Simulation summary

| Compound | System | Functional | Remark | Result |
|---|---|---|---|---|
| T-phase (P42/nmc) Hf0.5Zr0.5O2 (112) film with 8 layers of metal ions and vacuum on both sides | indexing basis (a, b, c) = (3.6, 3.6, 5.2) Å, interleaved Hf and Zr planes, ε∥ = +1.5% (biaxial), both faces bare | r²SCAN+rVV10 | not checked against measurements; it may have no barrier to the lower form; only metastable | surface energy (mean of both faces, relative to the equally strained crystal) 1.99 J/m²; energy relative to the bulk monoclinic (P21/c) phase without strain 694.4 meV per cation; energy above the lowest structure found for this film 85 meV per cation; magnitude of the difference between its faces' vacuum levels 0.00 eV |
| bare Cu(100) | ordered monolayer of the thiol C6H6S (R-SH → RS* + ½ H2, R = phenyl) | rev-vdW-DF2 | this kind of calculation missed its lab check; without the metal adatoms that real thiolates bind | packing density with the lowest energy per molecule (out of 3.94, 4.51 and 5.26) 3.94 molecules/nm² |
| bixbyite In2O3 | indium vacancy, In site, CN = 6 (O), d_avg = 2.19 Å, M = 0 μB (q = -1), 1 μB (q = -2), metastable at q = -1 | DD-r²SCAN | one charge is never the lowest (negative U); a lower electronic state was found | mass-weighted displacement ΔQ between the charge states (-1/-2) 2.30 amu^½ Å; largest displacement of an atom between the charge states (-1/-2) 0.09 Å |
| hcp-Ru(0001)/B1-TiC(001)/hcp-Ru(0001) trilayer with a spacer 4 atomic planes thick | written from the bottom layer up, lattice-matched with 15:10:15 surface cells, strains up to 1.8%, close-packed rows misoriented by 4° at the lower interface and 4° at the upper | LAK + Landauer transport | the same calculation in r2SCAN missed its lab check on sharp joins of pure metals; an idealized interface | specific resistance 2.67 fΩ m²; mean electron reflection probability 81.9 %; Landauer conductance per area 0.3064 ×10¹⁵ S/m² |